crystal, system, theory, remark, optical transition level for charge +2 → +1 above EV of 4H-SiC [eV], Franck-Condon shift in the final state of the +2 → +1 charge transition [eV], mass-weighted displacement ΔQ between charge states +2 and +1 [amu^½ Å]
near-interface carbon interstitial in SiO₂/4H-SiC(11̄00), "1.0 Å deep in a-SiO₂ from interface 1, 1 C + 1 O bonded in charge state +2, 1 O bonded in charge state -2", HSE, one site in one model; one charge is only metastable; includes a wider rearrangement of the stack; its rebonding leaves an atom further out short of a bond; this method missed its lab check; includes rebonding, 2.99, 3.17, 4.9